First-principles data

gaseous SiCl2(OMe), name: dichloro(methoxo)silicon by ωB97X-D3(BJ) => shortest Si-Cl distance (center to ligand) 2.043 Å, longest Si-Cl distance (center to ligand) 2.060 Å, Si-O distance 1.626 Å, Cl-Si-Cl angle 110 degrees, smallest Cl-Si-O angle 107 degrees, largest Cl-Si-O angle 110 degrees
gaseous SiCl2(thf), name: dichloro(tetrahydrofuran)silicon by ωB97X-D3(BJ) => shortest Si-Cl distance (center to ligand) 2.121 Å, longest Si-Cl distance (center to ligand) 2.147 Å, Si-O distance 1.964 Å, Cl-Si-Cl angle 99 degrees, smallest Cl-Si-O angle 91 degrees, largest Cl-Si-O angle 92 degrees
gaseous SiCl3(dmp)⁻, doublet, anion of: trichloro(3-dimethylaminopropyl)silane by ωB97X-D3(BJ) => shortest Si-Cl distance (center to ligand) 2.152 Å, longest Si-Cl distance (center to ligand) 2.322 Å, Si-C distance (center to ligand) 1.901 Å, Si-N distance 2.794 Å, smallest C-Si-Cl angle 95 degrees, largest C-Si-Cl angle 100 degrees
gaseous SiCl3(OtBu) by PBE0-D3(BJ) => shortest Si-Cl distance (centre to ligand) 2.025 Å, longest Si-Cl distance (centre to ligand) 2.039 Å, Si-O distance (centre to ligand) 1.596 Å, intrinsic atomic orbital charge on the central Si 1.31 e, Bader charge on the central Si 3.06 e